First-principles data

With DFT-r2SCAN, we obtain for monoclinic Cu2I6Tc (space group P21/c) a bulk modulus B_0 of 8 GPa.

Calculations on orthorhombic CdHg2S3 (space group Cmc21) with r2SCAN+rVV10 yield a volume of 25.4 Å³ per atom.